First-principles data

ilmenite-type O3TiZn (space group R-3, No. 148) by AFQMC on cohesion (against r2SCAN) → AFQMC correction to the cohesive energy -0.10 eV atom⁻¹
monoclinic BiNa3O6Zn2 (space group C2/m, No. 12) by HSE06 → calculated band-gap energy 2.83 eV
α-Li3N by HSE06 → calculated min. direct gap 2.22 eV
Heusler Co2FeGa by PBEsol+DMFT at 600 K with a fixed double counting → proportion of states on the magnetic ions at the poorer edge of the DMFT band gap, defined as 0 if the gap is absent or set by a broad band 0.00 %, mean persistent Fe moment (DMFT) 2.60 Bohr magnetons